## Ru2Al2Si [I4mm, #107]
r²SCAN results
density: 7.18 g/cm³
energy above competing phases: -30 meV/atom
cohesive energy: 5.67 eV/atom
states at Fermi level: 0.06 per eV per atom

## Cr11O15Cl3 [R-3, #148]
r2SCAN+U+rVV10 results
density: 4.83 g/cm³
energy above competing phases: 78 meV/atom

## bismuth telluride [P-31c, #163]
optB86b-vdW results
density: 7.29 g/cm³
energy above competing phases: 18 meV/atom
measured: Bi2Te3 (tellurobismuthite, Bi2Te2S type, R-3m): density 7.862 g/cm³ (298 K, X-ray diffraction)

## calciborite (CaB2O4) [Pccn]
r²SCAN results
density: 2.89 g/cm³
energy above competing phases: -11 meV/atom
cohesive energy: 6.59 eV/atom
measured: density 2.88 g/cm³ (calciborite)

## FeGe3 [P-1]
r²SCAN results
density: 7.17 g/cm³
energy above competing phases: 277 meV/atom
cohesive energy: 3.82 eV/atom
states at Fermi level: 0.24 per eV per atom

## NiAl32Sb32 [P-43m, #215]
r²SCAN results
density: 4.25 g/cm³
energy above competing phases: 39 meV/atom
cohesive energy: 3.33 eV/atom

## Nb2CP [P63/mmc]
r²SCAN results
density: 6.96 g/cm³
energy above competing phases: 11 meV/atom
cohesive energy: 6.85 eV/atom
states at Fermi level: 0.33 per eV per atom
measured: density 7.09 g/cm³ (theoretical density from lattice parameters)

## Ba7Cu8IrSi16O48 [P1, #1]
HSE06 results
density: 4.29 g/cm³

## FeAl8(AsO4)9 [C2, #5]
r2SCAN+U results
density: 3.38 g/cm³
energy above competing phases: 4 meV/atom

## Nb14Pd7Mo8Se8S32 [R3m, #160]
r²SCAN results
density: 5.75 g/cm³
energy above competing phases: 60 meV/atom
cohesive energy: 5.01 eV/atom
states at Fermi level: 0.22 per eV per atom

## TiV3W6Hg2 [P-1]
r²SCAN results
density: 14.23 g/cm³
cohesive energy: 5.68 eV/atom
states at Fermi level: 0.508 per eV per atom

## Hf12Pb5B6Bi4 [P-62m]
r²SCAN results
density: 11.62 g/cm³
energy above competing phases: 37 meV/atom
cohesive energy: 5.54 eV/atom
states at Fermi level: 0.33 per eV per atom

## PbBi2CdMn4Al2O16 [Pm, #6]
r2SCAN+rVV10 results
density: 6.78 g/cm³
energy above competing phases: 31 meV/atom
cohesive energy: 5.01 eV/atom

## GeSi11C12 [Pmc21]
r2SCAN+rVV10 results
density: 3.49 g/cm³
energy above competing phases: 36 meV/atom
cohesive energy: 6.49 eV/atom

## HfFe [Fd-3m]
r²SCAN results
density: 11.78 g/cm³
energy above competing phases: 35 meV/atom
cohesive energy: 5.67 eV/atom
states at Fermi level: 0.70 per eV per atom

## Ba7CuAl17Se32 [P1, #1]
r²SCAN results
density: 4.07 g/cm³
energy above competing phases: 35 meV/atom
cohesive energy: 4.21 eV/atom